DFT results

## ordered Cd0.75Zn0.25Te (#115)
r2SCAN meta-GGA results
lowest optical phonon at the zone centre (negative if imaginary): 32.56 cm⁻¹
mean lattice thermal conductivity at 300 K: 4.559 W/(m K)
lattice thermal conductivity across the c axis at 300 K: 4.833 W/(m K)
lattice thermal conductivity along the c axis at 300 K: 4.010 W/(m K)
mean lattice thermal conductivity at 300 K with a single isotope of each element: 4.637 W/(m K)

## Y2IrSi (#38), +2% uniaxial strain along [001], other dimensions held
r2SCAN meta-GGA results
lowest optical phonon at the zone centre (negative if imaginary): 91.14 cm⁻¹

## IBr (#63), on the lattice of ICl
rVV10 results
remark: doubtful: it relaxed to a cell whose proportions differ from the given one's by over 8%
lowest optical phonon at the zone centre (negative if imaginary): 43.33 cm⁻¹

## In2Ga2SSe3 (Pm), -2% biaxial strain in the (001) plane
PET-OMat-S+D3(BJ) (machine-learned potential) results
lowest optical phonon at the zone centre (negative if imaginary): 44.99 cm⁻¹